pristine β-Ga₂O₃(010), surface Ga atom (bonded to 5 O; 1.7 Å below the adsorbate-free surface's top heavy atom) beside the adsorbed product of the step HfCl4 → HfCl3* + Cl*, at a coverage of 0.73/nm²
functional: r2SCAN on r2SCAN+rVV10 geometries
remark: the surface is metastable, as it has a lower form; the product may have lower forms
Ga Bader charge (ground state): 1.93 e
Bader charge of Ga with the core hole (hole charge included): 2.29 e